{"compound": "YZn5Sb", "space_group": "P4/mmm", "method": "DFT (PBEsol)", "lowest q = 0 optical phonon frequency ν_opt (minus sign if imaginary) [cm^-1]": -51.31}
{"compound": "InGaZnO4", "space_group": "R3m, #160", "system": "+2% axial strain along [0001] at fixed cross-section", "lab value": "unstrained InGaZnO4 (R-3m): band gap = 3.5 eV (single crystal)", "method": "r2SCAN meta-GGA", "theoretical VBM–CBM gap [eV]": 1.65}
{"compound": "ordered YAl0.5In0.5O3", "space_group": "P21/c, #14", "method": "MACE-MPA-0+D3(BJ) (machine-learned potential)", "VRH shear modulus G [GPa]": 84.99, "polycrystalline Young's modulus (Hill) [GPa]": 220.4, "isotropic Poisson ratio (VRH)": 0.296, "vL (polycrystal) [km/s]": 7.052, "transverse elastic wave velocity in the polycrystal [km/s]": 3.793, "Debye temperature (elastic) [K]": 555.7}
{"compound": "MgAg2SiSe4", "space_group": "Pmn21, #31", "method": "DFT-LDA", "remark": "doubtful: it includes the strain energy of another functional's geometry", "E_f [eV atom⁻¹]": -0.45}